First-principles data

According to r2SCAN meta-GGA, an O atom (bonded to 2 In and 1 Ga; 3.29 Å from the defect) at an O vacancy (charge 0; the missing O was bonded to 3 In; nearest metals In at 1.5 Å, In at 2.1 Å, In at 2.5 Å, Zn at 2.8 Å and Zn at 3.3 Å) in amorphous In-Ga-Zn oxide (In:Ga:Zn = 4:2:3) (remark: such values missed their lab check; a learned potential made the glass) has a quadrupole coupling C_Q of ¹⁷O of 4.21 MHz and a field-gradient asymmetry η of 0.17.

At the r2SCAN on HSE06 geometries level, a nitrogen dopant on an oxygen site in ZnGaInO$_{4}$ (P2/m) (Ga and Zn ordered in rows, charge +1, spin 1, on the O site with 2 Ga and 2 Zn at a mean 1.99 Å, about Cs symmetry, nucleus: Ga with 4 O at 1.87 to 2.19 Å and 1 N at 1.95 Å, 1.95 Å from the atom with the most spin) (remark: this charge is never the stable one; the isotropic part lacks core polarization; in a test radical the isotropic part was over 25% off the all-electron value) shows an isotropic ⁶⁹Ga hyperfine coupling a of -92.8 MHz and an axial ⁶⁹Ga hyperfine coupling b (A∥ = a + 2b) of 1.26 MHz.

At the r2SCAN meta-GGA level, an O vacancy near the interface of amorphous Al2O3 on amorphous In3GaZn2O8 (5.2 Å into the amorphous Al2O3 from interface 1, at a site bonded to 4 Al) (remark: one site in one model; one charge is only metastable; the same calculation in HSE06 missed its lab check) shows a transition level above valence band of amorphous In3GaZn2O8 (+1/0) of 2.35 eV.

According to DFT (PBEsol), w-GaN:B with B at 16.7% of cation sites ((0001) film, +3% epitaxial strain, one Ga$_{40}$B$_{8}$N$_{48}$ SQS supercell) (remark: the same calculation in r2SCAN+rVV10 missed its lab check) has an optical permittivity perpendicular to c of 6.10 and an optical permittivity along c of 6.00.

At the ωB97M-V//ωB97X-D3(BJ) level, the gas-phase dissociative ionization e⁻ + Ga(iPr)2 → Ga(iPr) + iPr⁺ + 2 e⁻ (remark: not checked against measurements) shows a thermochemical threshold energy at 0 K of 8.27 eV.

According to HSE06 on r2SCAN+rVV10 geometries, a 5-layer stack of MoS2 in AbA BcB CbC AcA CbC stacking (site order: bottom to top, uppercase = anion) (remark: not checked against measurements) has a valence band maximum relative to the vacuum above (at Γ) of -5.773 eV, a share of the valence band maximum on layer 1 from the bottom of 6 %, a share of the valence band maximum on layer 2 from the bottom of 27 %, a share of the valence band maximum on layer 3 from the bottom of 39 %, a share of the valence band maximum on layer 4 from the bottom of 23 % and a share of the valence band maximum on layer 5 from the bottom of 5 %.

At the DD-PBE0 on r2SCAN+rVV10 geometries level, rutile TiO2 ((101) film clamped to the lattice of IrO2, space group P21/c) (remark: not checked against measurements) shows a calculated band gap of 3.0 eV.

At the PBEsol ΔSCF on r2SCAN+rVV10 geometries level, a surface Hf atom (bonded to 6 O, and to N of the adsorbate; 3.0 Å below the adsorbate-free surface's top heavy atom) beside reacted Sn(NMe2)4 (turned into C8H25N4Sn (with H from the slab, on Hf and O)) on amorphous HfO2 with 6.7 OH per nm² (coverage 0.84 per nm²) (remark: its lab check passed, but had no case like this; one small patch, and a learned potential made the glass; other products may be lower; less sure for a transition metal in a compound) shows a core-level Hf 4f7/2 binding-energy shift (relative to the substrate's own line) of 0.34 eV.

At the rev-vdW-DF2//r2SCAN+rVV10 level, the reaction O-WF5* + H → O-WF4* + HF (ligand's removal by a hydrogen atom; following O-H* + WF6 → O-WF5* + HF; the grafted W is bonded to one O of the surface) on (101)-oriented alpha-cristobalite SiO$_{2}$ with a silanol number of 4.9 OH/nm2 (all single silanols) (simulation box cross-sectional area: 1.63 nm2) (remark: not checked against measurements; no other adsorption site was searched) shows an adsorption energy before reaction (negative if bound) of -0.04 eV.

According to HISS, Y on Al's site next to a vacancy of Al in wurtzite AlN (P63mc) (net spin 2 μB at charge +1 and 3 μB at charge 0, in a metastable form at charge 0) (remark: the same atoms are lower as another defect; this method missed its lab check) has a transition level above valence band (+1/0) of 3.86 eV and a transition level below conduction band (+1/0) of 2.76 eV.

At the rev-vdW-DF2//r2SCAN+rVV10 level, the reaction O-H* + Ru(EtCp)(dmpd) → O-Ru(EtCp)* + Hdmpd (first ligand exchange; dmpd = 2,4-dimethylpentadienyl) on hydroxyl-covered α-Al$_{2}$O$_{3}$(0001) surface bearing 15.3 bridging OH groups nm⁻² (slab model with a 1.37 nm² lateral cell) (remark: r2SCAN+rVV10 missed its lab check on barriers; a higher saddle may lie on the way; a lower path may exist; the saddle covers only part of the step) shows an activation barrier (from the adsorbed state) of 2.88 eV, a transition-state energy (relative to the separated reactants) of 1.97 eV and a reverse barrier (from the adsorbed products) of 0.65 eV.

At the r2SCAN meta-GGA level, a random bcc W0.25Mo0.75 alloy shows a mean Bader charge of Mo of 0.05 e and a mean Bader charge of W of -0.14 e.

At the r2SCAN+rVV10 level, a Si DB backed by three C atoms near the 4H-SiC(0001)/Al$_{2}$O$_{3}$ interface (0.8 Å into the 4H-SiC from interface 1, the Si face, (0001), of 4H-SiC against Al2O3, total charge 0, reaction: Si• + HF → Si-F + H) (remark: one path at one site in one model; not checked against measurements) shows a reaction energy (final less initial state) of 0.12 eV.

According to r2SCAN+rVV10, P21/c-phase ZrO$_{2}$ with 3.12% of the cation sites taken by Gd and 1.56% of the anion sites taken by F (zero external stress, random alloy modelled by one Zr$_{31}$GdO$_{63}$F SQS) has a density of 5.902 g/cm³ and an effective polar phonon frequency of 346 cm-1.

At the CCSD(T)//ωB97X-D3(BJ) level, the process e⁻ + Si(NCO)$_{3}$ → Si(NCO)$_{2}$ + NCO⁻ (dissociative attachment, gas phase) (remark: not checked against measurements) shows a thermochemical threshold energy at 0 K of -0.35 eV.

According to rev-vdW-DF2, an ordered monolayer of the carboxylic acid C13H26O2 (R-COOH → RCOO* + ½ H2, R = dodecyl) on bare Ta(110) (4.35 molecules per nm², 1 per cell) (remark: this kind of calculation missed its lab check; such tilts were far too large; a carboxylate has bent over, and binds through its carbon too) has a tilt of the tails from the surface normal of 34 degrees.